vacancy–substitutional complex V_S–Zr_Mo in a freestanding 2H-MoS$_2$ sheet by rev-vdW-DF2 (remark: not checked against measurements) => formation energy when neutral (from hcp Zr, bcc Mo and α-S) 2.37 eV
vanadium on W's site in free-standing monolayer 2H-WS$_2$ by r2SCAN+rVV10 (remark: a lower bound, as the guest's own compounds aren't counted; not checked against measurements) => E$_{form}$ of the neutral defect, W-rich, V reference: bcc bulk -0.05 eV, E$_{form}$ of the neutral defect, S-rich, V reference: bcc bulk -2.60 eV
Hf on Zr's site in free-standing monolayer 1T-ZrS2 by HSE06 (remark: not checked against measurements) => formation energy when neutral (from hcp Hf and hcp Zr) -0.02 eV
W on Se's site beside a vacancy of Se across the layer in free-standing monolayer 2H-WSe$_2$ by HSE06 (remark: not checked against measurements) => formation energy when neutral (from bcc W and solid Se) 8.68 eV, neutral defect formation energy (W-rich) 6.73 eV, neutral defect formation energy (Se-rich) 10.62 eV